Computed values

| compound | symmetry | system | functional | remark | result |
|---|---|---|---|---|---|
| RuO(CH2CHCH2)* → Ru(CH2CHCH2)* + O* on Ru(0001) | - | - | harmonic transition-state theory on rev-vdW-DF2 | this method missed its lab check on barriers | log10 of the forward rate constant in s⁻¹ at 200 °C 8.8; log10 of the forward rate constant in s⁻¹ at 300 °C 9.6; log10 of the forward rate constant in s⁻¹ at 400 °C 10.2; log10 of the reverse rate coefficient in s⁻¹ per surface site at 300 °C, for unit coverages of the reacting species 6.9 |
| single Mo atom on S-deficient freestanding monolayer 1H-MoS2, two neighbouring S atoms removed from the top surface | - | where it lands from above | r2SCAN+rVV10 | - | Q_B(Mo) 0.56 e; Hirshfeld magnetic moment of Mo 1.31 μB; net spin moment 2 μB; nearest-neighbour Mo-Mo distance 2.43 Å; minimum Mo–S distance 2.49 Å |
| B in place of one Si atom 4.5 Å below the Mo/Si-terminated tetragonal MoSi2(110) surface | - | - | RPBE on rescaled rev-vdW-DF2 geometries | the same calculation in rev-vdW-DF2 missed its lab check on pure metals | substitution energy of B for Si (B referenced to gas-phase BH3 minus 3/2 H2, Si to solid Si) 0.84 eV |
| bare Cu(111) surface | - | surface Cu atom (bonded to 9 Cu, and to Si of the adsorbate; level with the adsorbate-free surface's top heavy atom; Cu-Cu 2.48 to 2.58 Å, Cu-adsorbate Si 2.79 Å) beside reacted Si(nPr)Cl3 (split into C3H7Cl2Si (on Cu) and Cl (on Cu)), coverage 1.14 per nm² | r2SCAN on r2SCAN+rVV10 geometries | other products may be lower | Bader charge on Cu in the ground state 0.06 e; Bader charge of Cu with the core hole (hole charge included) 0.56 e |
| a-InGaZnO4 | - | O atom (bonded to 3 In and 1 Zn; 3.08 Å from the defect) at an O vacancy (charge 0; the missing O was bonded to 2 In and 2 Zn; nearest metals In at 1.4 Å, Zn at 1.8 Å, In at 2.4 Å, Zn at 2.8 Å and In at 3.8 Å) | HSE06 on r2SCAN geometries | such values missed their lab check; a learned potential made the glass | nuclear quadrupole coupling constant C_Q of ¹⁷O -2.42 MHz |
| the gas-phase protolysis SiCl4 + HCOOH → SiCl3OCHO + HCl | - | - | PBE0-D3(BJ)//ωB97X-D3(BJ) | the same calculation in ωB97M-V missed its lab check on activation energies | singlet TS enthalpy relative to isolated reactants (T = 298 K) 67.8 kJ/mol |
| RuSi | Pm-3m | interstitial Si | RPBE + transition-state theory with r2SCAN vibrations | the same calculation in r2SCAN missed its lab check on diffusion in compounds; a lower path may exist | log₁₀ of the defect's own diffusivity (cm²/s, not multiplied by defect concentration) at 300 °C -3.5 |
| fluorite AuAl2(110) with one adsorbed F atom per cell | - | 153 Å² surface cell | r2SCAN | not checked against measurements; the bare face reconstructs in this cell | k∥-conserving fraction of electron reflection 0.81; probability of electron reflection into another band 0.22 |
| fully strained Si0.75Ge0.25(001)-(2×1) on the Si lattice, H-covered, in-plane strain −1.0% | - | reaction Si3H8(g) + H* → SiH3* + Si2H6(g) (exchange with a surface group; the molecule's Si atom gives one of its own H atoms to the leaving group, and takes the surface's) at a surface Si atom, 2.36 nm² cell | ωB97M-V//r2SCAN+rVV10 with a CCSD(T) cluster correction | not checked against measurements; one random arrangement of the alloy | activation energy from the adsorbed state 2.12 eV; transition-state energy relative to the separated reactants 1.53 eV; activation energy of the reverse reaction starting from the adsorbed products 2.15 eV; effective energy barrier including the desorption step (largest climb from any state to any later state) 2.12 eV |
| tetragonal (P42/nmc) Hf0.5Zr0.5O2 with Si on 6.25% of the cation sites | - | clamped to the polar phase's (001) plane at +2% biaxial strain, in its own lowest orientation, one quasi-random Hf15Zr15Si2O64 cell | r2SCAN | the same calculation in r2SCAN+rVV10 missed its lab check; the tetragonal cell is distorted, and is tetragonal only on average | E − E(monoclinic film) 44.5 meV per formula unit |
| amorphous Ga-Zn oxide (Ga:Zn = 1:5) | - | Zn atom (neighbours O at 1.91, 1.95 and 1.95 Å; nearest metal Zn at 2.77 Å; 3.96 Å from the defect) at an O vacancy holding one H (charge 0; as H on metal; the missing O was bonded to 4 Zn; nearest metals Zn at 1.8 Å, Zn at 1.8 Å, Zn at 2.2 Å, Zn at 2.7 Å and Zn at 3.3 Å) | r2SCAN | a learned potential made the glass; it may ionize in a larger cell; this form is never the stable one in HSE06 | s-channel spin population in the atom's projector augmented-wave sphere 0.040 electrons; p-projected spin density integrated over the atomic PAW sphere 0.048 electrons; on-site d spin population (PAW sphere) 0.012 electrons |
| β-Si3N4(0001) with NH2 and NH coverages of 6.0 and 6.0 nm⁻² | - | etch step (*N)2TiF2 + H2O(g) → (*N)TiF2(OH) + *NH (H2O breaking the Ti-N back bond; once the site has reacted with 1 HF; Ti in place of the reacting Si atom; the site also has a dative bond to *NH2), 1.50 nm² cell | HSE06-D3(BJ)//r2SCAN+rVV10 | - | calculated initial thin-slab band gap including surface states 3.66 eV; position of the slab's highest filled level prior to reaction, with the vacuum level set to zero -5.26 eV; position of the slab's lowest empty level prior to reaction, with the vacuum level set to zero -1.59 eV; calculated band gap of the thin slab at the transition state, including surface states 3.44 eV; calculated thin-slab band gap including surface states with the products adsorbed 3.65 eV |